Calculated properties

## P6_3/mmc Zn(0001)/F-43m NdPdBi(110) interface
r2SCAN+rVV10 results
minimum distance across the interface d_min: 2.61 Å
interface dipole potential step ΔV: 0.761 eV

## Fm-3m Au(111)/P4_12_12 SiO2(101) interface
r2SCAN+rVV10 results
minimum distance across the interface d_min: 2.28 Å
interface dipole potential step ΔV: -2.40 eV

## P4_2/mnm RuO2(100)/P4_2/mnm ZnF2(110) interface, coincidence cell 3
r2SCAN+rVV10 results
minimum distance across the interface d_min: 1.96 Å
interface dipole potential step ΔV: -0.825 eV

## Pm-3m ScPt3(100)/Fm-3m CaS(100) interface, coincidence cell 2
r2SCAN+rVV10 results
minimum distance across the interface d_min: 2.43 Å
interface dipole potential step ΔV: 2.06 eV

## Im-3m Mo(100)/P6_3mc GaN(10-10) interface
r2SCAN+rVV10 results
minimum distance across the interface d_min: 2.08 Å
interface dipole potential step ΔV: -0.610 eV

## Pnma Co2Si(001)/I-42d AgAlTe2(110) interface
r2SCAN+rVV10 results
minimum distance across the interface d_min: 2.27 Å
interface dipole potential step ΔV: 0.327 eV

## P-31c Ti3O(0001) on F-43m GaSb(110), fit 3
r2SCAN+rVV10 results
minimum distance across the interface d_min: 2.54 Å
interface dipole potential step ΔV: 0.693 eV

## Fm-3m Ag(111)/P4_2/nmc HfO2(100) interface, coincidence cell 4
r2SCAN+rVV10 results
minimum distance across the interface d_min: 2.43 Å
interface dipole potential step ΔV: 0.834 eV

## Im-3m W(111) on P63mc ZnS(0001)A [4H polytype]
r2SCAN+rVV10 results
minimum distance across the interface d_min: 2.40 Å
interface dipole potential step ΔV: -0.574 eV

## P6_3/mmc Co(10-10)/P3_121 GaPO4(0001) interface, coincidence cell 2
r2SCAN+rVV10 results
minimum distance across the interface d_min: 1.96 Å
interface dipole potential step ΔV: -1.17 eV

## Im-3m Na(100)/Fm-3m NaBr(100) interface
r2SCAN+rVV10 results
minimum distance across the interface d_min: 2.99 Å
interface dipole potential step ΔV: 0.512 eV

## P-6m2 NbN(10-10) on C2/c SrAl4O7(100)
r2SCAN+rVV10 results
minimum distance across the interface d_min: 2.03 Å
interface dipole potential step ΔV: 2.61 eV